We ran r2SCAN+rVV10 on a sheet of TiSeTe in P3m1 (1 layer) and found that its mean density of states in a window of roughly ±0.2 eV centred on EF is 0.387 states/eV per atom.
When Fe3Ni2 in Fmmm is calculated with DFT-PBEsol, the mean density of states in a window of roughly ±0.2 eV centred on EF is 1.011 states/eV per atom, the spin polarisation in the vicinity of the Fermi level is -17.55 % and the largest on-site spin moment is 2.403 μ_B. In the lab, Fe0.6Ni0.4 (alloy, Fm-3m) shows an ordered moment of 2.44 μB (polycrystal, for Fe, 298 K, disordered, neutron scattering).
When Ge1 Ni1 Pd1 in P4/nmm is calculated with WC, the mean density of states in a window of roughly ±0.2 eV centred on EF is 0.180 states/eV per atom.
When B2 C1 Te1 in P3m1 is calculated with DFT (LDA), the mean density of states in a window of roughly ±0.2 eV centred on EF is 0.258 states/eV per atom and the average electron speed at the Fermi level is 6.336 10⁵ m/s.
We ran DFT-PBE on a (10-10) film of C1 Ta2 (about 8 Å thick, with Nb for the outermost Ta) and found that its mean density of states in a window of roughly ±0.2 eV centred on EF is 0.756 states/eV per atom.
We ran DFT-PBEsol on a (110)-oriented surface of Co1 Cu1 Pt2 in Pmmm (4.3 Å film) and found that its mean density of states in a window of roughly ±0.2 eV centred on EF is 1.134 states/eV per atom and its largest on-site spin moment is 2.076 μ_B.
We ran revPBE on a (001)-oriented surface of As1 Fe2 in P4/nmm (17.3 Å film) and found that its mean density of states in a window of roughly ±0.2 eV centred on EF is 0.914 states/eV per atom, its spin polarisation in the vicinity of the Fermi level is -52.58 % and its largest on-site spin moment is 2.471 μ_B.
When Ag2 Cd1 Li1 in Fm3̄m is calculated with DFT-PBEsol, the mean density of states in a window of roughly ±0.2 eV centred on EF is 0.300 states/eV per atom and the average electron speed at the Fermi level is 11.84 10⁵ m/s.